First-principles data

orthorhombic Hf₃NbO₈ (#38), ε_biax = +1.5% in the (001) plane by GGA-PBE -> lattice constant a 3.650 Å, lattice constant b 7.298 Å, lattice constant c 10.38 Å, density 9.083 g/cm³, mean distance to the nearest neighbour 2.069 Å, shortest distance from O to its first shell of neighbours 2.044 Å
trigonal HfZrTiN₃ (#156), ε_biax = -2.4% in the (0001) plane by r2SCAN meta-GGA -> lattice constant a 3.082 Å, lattice constant c 7.847 Å, density 9.251 g/cm³, mean distance to the nearest neighbour 2.181 Å, shortest distance from N to its first shell of neighbours 2.124 Å, longest distance from N to its first shell of neighbours 2.287 Å
rhombohedral PdNi (#166) by DFT-LDA -> lattice constant a 2.626 Å, lattice constant c 12.38 Å, density 11.13 g/cm³, mean distance to the nearest neighbour 2.560 Å
BaCr2F8 (I422) by PBE+U -> lattice constant a 5.210 Å, lattice constant c 12.49 Å